Computed values

compound & system & theory & remark & result \\
\hline
(0001) surface of β-Si3N4 covered by 6.0 NH2 and 6.0 NH per nm² & reaction N-H* + N-SiH3* → (N)2SiH2* + H2 (later ligand exchange; following N-H* + SiH3(NiPr2) → N-SiH3* + HNiPr2; the grafted Si is bonded to one NH of the surface), 1.50 nm² supercell & r2SCAN+rVV10 & - & Bader net atomic charge on the reacting Si atom, transition state 2.98 e \\
a-SiO2 (4.1 OH/nm²) & reaction [C2H5O]* + MoCl5 → Cl* + [C2H5O]MoCl4 at a full inhibitor layer of ethanol (bound by EtOH + OH* → C2H5O* + H2O; 3.4 per nm²), surface cell area 1.45 nm² & r2SCAN+rVV10 & one patch of a glass that a learned potential made; the slab has a lower form & Bader net atomic charge of the reacting Si at the saddle point 3.27 e; Bader net atomic charge of the reacting O at the saddle point -1.05 e; Bader net atomic charge of the reacting Mo at the saddle point 2.21 e; Bader net atomic charge of the reacting Cl at the saddle point -0.66 e \\